DFT results

With scalar-relativistic r2SCAN, we obtain for an isolated neutral Ne–Co atom pair (for the lowest state found, signed by the polarity of the cobalt end) a dipole moment μ at an interatomic distance of 1 Å of -2.34 D, a dipole moment μ at an interatomic distance of 1.1 Å of -1.97 D, a dipole moment μ at an interatomic distance of 1.2 Å of -1.95 D, a dipole moment μ at an interatomic distance of 1.3 Å of -1.85 D, a dipole moment μ at an interatomic distance of 1.4 Å of -1.93 D and a dipole moment μ at an interatomic distance of 1.5 Å of -3.07 D.
Calculations on the gas-phase ion-pair formation e⁻ + InMe3(thf) → InMe3⁻ + THF⁺ + e⁻ (thf: tetrahydrofuran) with r2SCAN-D4//ωB97X-D3(BJ) (remark: not checked against measurements) yield a 0 K thermochemical threshold energy of 9.16 eV.
Calculations on C in place of one Si atom 5.4 Å below the Si-terminated C49-TiSi2(021) surface (axes a < c < b) with BEEF-vdW on rescaled rev-vdW-DF2 geometries (remark: the same calculation in rev-vdW-DF2 missed its lab check on pure metals; the real surface would probably be partly covered by its own adatoms) yield a substitution energy of C for Si (C referenced to gas-phase CH4 minus 2 H2, Si to solid Si) of 3.02 eV.
With ωB97M-V/SMD//B3LYP-D4, we obtain for the first intermediate in the aqueous cleavage of the Si-Ge bond of SiH(OH)2-GeH3 (a cluster model of SiGe) by HF2⁻ (3 further explicit waters, etchant at 1 mol/L, associative path; at this point: adduct) a Wiberg bond order (WBO) of the silicon–germanium bond to the leaving group of 0.89, an IAO partial charge of the central Si of 1.30 e, an IAO charge on the leaving Ge of 0.12 e and a WBI of the newly formed Si–F bond of 0.41.